A neutral silicon vacancy (site 4 of 6) in NbSi3C4 in Pm, #6 (32-atom cell) was studied in PBEsol, where its mean density of states in a window of roughly ±0.4 eV centred on E_F equals 0.155 states/eV per atom. Within r2SCAN+rVV10, indium replacing tin in Sn2TlBr5 in Fmmm, #69 (1 in 8) is found to have a substitution energy E_sub of 0.46 eV. The (110) surface of Sn2ZnSr in P21/m, #11 (9.8 Å film) was studied in PET-OMat-S (machine-learned potential) (remark: doubtful: the cells may differ in a second way, such as a distortion that only some of them made, so their differences needn't come from the stated change), where its surface formation energy equals 0.41 J m⁻². MgPb4S2Se3 in R3m was studied in r2SCAN, where its harmonic average of the effective mass of holes over crystal directions equals 0.182 m_e. BiTa3K4O12 in Im-3m, #229 was studied in MACE-MPA-0 (machine-learned potential), where its longitudinal wave speed c_L in a polycrystal equals 6.481 km s⁻¹, its v_t (polycrystal) equals 3.841 km s⁻¹ and its Debye temperature Θ_D from the average sound velocity equals 529.9 K. Within r2SCAN, the (110) surface of BiAgSr2 in Fm-3m, #225 (5.6 Å film) is found to have a valence band maximum below the vacuum level of 2.94 eV. Within vdW-DF-cx, W substituting for Mo in MoPt2Si3 in Pmc21 (1 in 4) is found to have a mean density of states in a window of roughly ±0.4 eV centred on E_F of 0.211 states/eV per atom. Within WC, the (010) surface of VCsCl6 in C2/m, #12 (13.8 Å film) is found to have a valence band maximum below the vacuum level of 6.87 eV. Within r2SCAN, the (100) surface of AlNi4Fe in C2/m, #12 (3.8 Å film) is found to have a mean density of states in a window of roughly ±0.2 eV centred on E_F of 0.697 states/eV per atom, an electron spin polarization in an energy window around E_F of -52.95 % and a maximum atom-resolved spin moment of 2.998 Bohr magnetons. Within PBEsol, the (10-10) surface of TiSc2B6 in P6/mmm, #191 (4.6 Å film) is found to have a mean density of states in a window of roughly ±0.2 eV centred on E_F of 0.436 states/eV per atom. Within r2SCAN, a neutral Sc-on-Cu antisite (site 2 of 2) in ScCu4In3O8 in P2/m (32-atom cell) is found to have an average nearest-neighbor outward relaxation at the defect site of 0.095 Å and a maximum atomic displacement in the host lattice of 0.159 Å. The (10-10) surface of Al2GaAs3 in P63mc, #186 (3.5 Å film) was studied in EV93, where its valence band maximum below the vacuum level equals 5.20 eV. PtV4MnC2 in Immm, #71 was studied in PBEsol, where its E_form equals -0.50 eV per atom. A 2D slab of Ga5InSe5S in Cm, #8 (2 layers) was studied in HSE06+D3 (remark: doubtful), where its electron affinity (EA) equals 3.57 eV. Within PBEsol, Pd3Ti2ZrGeSi2 in Cm, #8 (remark: doubtful) is found to have a m_e* of 0.97 m_e. GaCu2AgS4 in Pmn21, #31 was studied in SevenNet-0 (machine-learned potential), where its E_form equals -0.32 eV per atom. Within PBEsol, CsLiCu2Br4 in I222 is found to have a mean atomic volume of 30.9 Å3/atom. Within r2SCAN, the (11-20) surface of Ni2LaMgAs2 in P-3m1, #164 (8.2 Å film) is found to have a surface formation energy of 1.09 J m⁻². Within r2SCAN, Fe7V6 in R-3m, #166 (remark: doubtful) is found to have an E_form of 0.02 eV per atom. Within r2SCAN, the (010) surface of Sr2HfBiO6 in P21/c (6.0 Å film) is found to have a mean nearest-neighbour (NN) spacing of 2.103 Å, a vertical distance between the film's topmost and bottommost nuclei of 5.009 Å and a shortest interatomic distance of 1.933 Å. HfNb2VC4 in I4/mmm was studied in HSE06, where its theoretical VBM–CBM gap equals 0.00 eV. Within r2SCAN+SOC, a substitutional hafnium impurity in fcc Pd (1 in 27) is found to have a mean density of states in a window of roughly ±0.4 eV centred on E_F of 1.404 states/eV per atom. The (110) surface of Pd3Fr2Te4 in Fmmm, #69 (8.9 Å film) was studied in HSE06 (remark: doubtful: it includes the strain energy of another functional's geometry), where its surface formation energy equals 0.52 J m⁻². The (110) surface of AlNiPt2Co2 in P4mm, #99 (5.7 Å film) was studied in r2SCAN, where its surface formation energy equals 2.00 J m⁻². Within PBEsol, a slab cut parallel to the (100) plane of Ni2Pt4Co3 (about 8 Å thick (on the ordered crystal's own axes), with Al for the outermost Pt) is found to have a net magnetic moment μ of 0.78 μ_B/atom. RuSb in Pnma, #62 was studied in HSE06, where its mean density of states in a window of roughly ±0.4 eV centred on E_F equals 0.656 states/eV per atom. Within HISS+SOC, the (010) surface of HgAg2GeS3Se in Cm, #8 (7.9 Å film) is found to have an electron affinity (EA) of 4.24 eV. The (010) surface of Al4Ni2ScCa in Amm2, #38 (8.0 Å film) was studied in HSE06, where its theoretical VBM–CBM gap equals 0.00 eV. ScInS3 in P21/m was studied in r2SCAN+D3(BJ), where its theoretical VBM–CBM gap equals 2.05 eV. ordered GaTe0.375Se0.625 in Cm, #8 was studied in r2SCAN+D3(BJ), where its lattice parameter along the a axis equals 16.56 Å, its lattice parameter b equals 3.885 Å, its unit cell dimension c equals 13.41 Å, its D_calc equals 5.183 g/cm^3, its mean nearest-neighbour (NN) spacing equals 2.480 Å and its conventional unit cell angle β equals 97.55 degrees. A neutral manganese vacancy (site 1 of 4) in Mn8Ta3Ti in P3m1, #156 (36-atom cell, from the pure elements) was studied in PBEsol, where its defect formation energy equals 2.71 eV. Within HSE06, the (100) surface of Al2Ag2La in I4/mmm, #139 (4.5 Å film) is found to have a work function Φ of 3.79 eV.